| Crystal | Symmetry | System | Theory | Remark | Result |
|---|---|---|---|---|---|
| amorphous Al2O3 on an amorphous In3GaZn2O8 substrate | - | added Al atom (bonded to 6 O at 1.84 to 2.23 Å; 6.5 Å into the amorphous In3GaZn2O8 from the interface) at Al on In's site with added H (charge +1; 6.9 Å into the amorphous In3GaZn2O8 from the interface) in a stack | hybrid DFT (HSE06) | one small model of the interface | intrinsic-atomic-orbital (IAO) charge of Al (ground state) 1.17 e |
| monoclinic ZrO2 | P21/c | Hf on Zr's site next to Ti on Zr's site, charge -2, spin 1, about C1 symmetry | PBEsol on HSE06 geometries | - | net spin on all the Hf atoms 0.02 electrons; net spin on all the O atoms 0.33 electrons; net spin on all the Ti atoms 1.30 electrons; net spin on all the Zr atoms 0.35 electrons |